| formula | symmetry | system | theory | remark | maximum displacement of a host atom from its unrelaxed position [angstrom] |
|---|---|---|---|---|---|
| In₅Al₂N₂P₅ | Imm2 | neutral Hᵢ center, 28-atom simulation cell | r2SCAN | - | 0.302 |
| LiZnCl₃ | C2/m | neutral Clᵢ center, 30-atom simulation cell | r²SCAN+D3(BJ) | doubtful: the result may have an error that comes from the set-up or the analysis | 2.237 |
| La2Zn5Al3 | P-4m2 | neutral C interstitial, 30-atom cell | r2SCAN | - | 0.455 |
| ordered Zr₀.₄Ti₀.₆N | Immm | neutral Bᵢ center, 50-atom simulation cell | r2SCAN | - | 1.377 |
| La2Rh4CuSn3 | P-4m2 | neutral Sn interstitial, 30-atom cell | r2SCAN | - | 2.562 |
| Ta3Bi2S6 | P63/mcm | neutral O interstitial, 44-atom cell | r2SCAN | - | 2.829 |
| Rb₂MnI₆ | Fm-3m | neutral Rbᵢ center, 36-atom simulation cell | r2SCAN | - | 1.539 |
| Rh₂CuSi | P4/mmm | neutral Heᵢ center, 32-atom simulation cell | r2SCAN | - | 0.178 |
| Mg6Ga5N | R-3c | neutral Mg interstitial, 24-atom cell | r2SCAN | - | 2.502 |
| SrRu₂GeAs | I4mm | neutral Srᵢ center, 25-atom simulation cell | r2SCAN | - | 0.633 |
| RhPt2 | I4/mmm | neutral H interstitial, 27-atom cell | r2SCAN | - | 0.048 |
| Pt₅Sn | C2/m | neutral Bᵢ center, 36-atom simulation cell | r2SCAN | - | 0.105 |
| ordered In₀.₇₅Ga₀.₂₅Sb | Pmm2 | neutral Sbᵢ center, 32-atom simulation cell | r2SCAN | - | 2.077 |
| RbHgTlCl₆ | P312 | neutral Liᵢ center, 27-atom simulation cell | r2SCAN | - | 0.357 |
| BaO8Cl2 | Fddd | neutral O interstitial, 44-atom cell | HSE06 | - | 0.891 |
| SnGe2SiSe8 | P-4 | neutral Sn interstitial, 48-atom cell | HSE06 | - | 1.964 |
| VSnS3Te | P3m1 | neutral V vacancy, 24-atom cell | r²SCAN+D3(BJ) | doubtful: the cell, or its vacuum, may be too small for this result | 0.320 |
| LaNiO₆At | P312 | neutral Arᵢ center, 27-atom simulation cell | r2SCAN | - | 0.501 |
| PdPtGe | P4/nmm | neutral Oᵢ center, 24-atom simulation cell | r2SCAN | - | 0.706 |
| CsCdZn3As3 | Pmm2 | neutral Zn interstitial, 32-atom cell | r2SCAN | - | 0.273 |
| Ba₂Au₄AlGe₃ | P-4m2 | neutral Baᵢ center, 30-atom simulation cell | r2SCAN | - | 2.767 |
| CoNiAs | P-62m | neutral Hᵢ center, 27-atom simulation cell | r2SCAN | - | 0.140 |
| Y4GaN3 | P63/mmc | neutral N interstitial, 48-atom cell | r2SCAN | - | 0.128 |
| cubic Rb₂TiF₆ | Fm-3m | neutral Oᵢ center, 36-atom simulation cell | r2SCAN | - | 1.034 |
| NbTeBr₃ | P2/c | neutral Cuᵢ center, 40-atom simulation cell | r²SCAN+D3(BJ) | - | 0.163 |
| zinc-blende GaN | - | neutral Nᵢ center, 32-atom simulation cell | PBEsol | - | 0.648 |
| Sc₈C₃Se₃O | R-3m | neutral Oᵢ center, 30-atom simulation cell | r2SCAN | - | 0.210 |
| YAuO₂ | P6₃/mmc | neutral Oᵢ center, 32-atom simulation cell | r2SCAN | - | 0.423 |
| VNi2Zn | P4/mmm | neutral C interstitial, 32-atom cell | r2SCAN | - | 0.130 |
| K2NaAg3C6N6 | P-31m | neutral Ag interstitial, 54-atom cell | PBEsol | - | 0.471 |
| Ba2ZnAl7 | P-4m2 | neutral Al interstitial, 40-atom cell | r2SCAN | - | 2.570 |
| Hf₉Re₄O₃ | P6₃/mmc | neutral Nᵢ center, 32-atom simulation cell | r2SCAN | - | 2.471 |